Simulation summary

compound; symmetry; functional; remark; largest atom-resolved magnetic moment [μ_B]; μ_0M_s [T]; absolute spin polarisation at the Fermi level [%]; lowest energy among non-FM spin configurations, referenced to FM [meV per magnetic atom]; experiment
Mg4FeRh5; P4/mmm, #123; DFT (r2SCAN); -; 3.46; 0.37; 3; 17; -
Sc4Mg3Co; P4/mmm; DFT (r2SCAN); the magnetic order is undecided; 1.43; 0.06; 32; 3; -
FeTa3S6; P6322, #182; DFT (r2SCAN); -; 3.22; 0.00; 0.00; -155; -
L21 Ni2MnGa; -; DFT (r2SCAN); -; 3.65; 1.15; 57; 40; ordered moment = 3.86 μB (L2_1, for Mn), saturation magnetisation = 0.603 T (Heusler, 290 K)